Crystal  Space group  Functional  Result
SrMnSeO6  P312  PBEsol  C33 140.8 GPa; C44 46.87 GPa; largest single-site spin moment (m_max) 2.615 μ_B; magnetocrystalline anisotropy energy (MAE, easy axis positive) 0.010 meV atom⁻¹; Ku 0.122 MJ/m³; orbital magnetic moment of the most magnetic element -0.020 μ_B
Nb2MoCrN4  P-6m2  PBEsol  C33 797.1 GPa; C44 227.0 GPa; νH 0.235; isotropic aggregate VP 8.807 km/s; polycrystalline transverse sound velocity 5.180 km/s; Debye temperature from elastic constants 801.1 K